Within MACE-MPA-0 (machine-learned potential), Ti<sub>La</sub> in LaCN<sub>2</sub>F (Cmcm) (on 1 of 6 sublattice sites) is found to have a substitution energy of 4.03 eV.